Computed values

Q: What does PBEsol give for ZrNbN in P3m1?
A: The formation energy is -1.1 eV/atom.

Task: estimate the PET-MAD-S 1.6 (machine-learned potential) result for BaAlGeH in P3m1.
Answer: formation energy -0.6 eV/atom

Q: What does PBEsol give for Ta2IrCu in #139?
A: The formation energy is -0.2 eV/atom.

Q: What does r2SCAN give for WMoC in #119?
A: The formation energy is -0.1 eV/atom.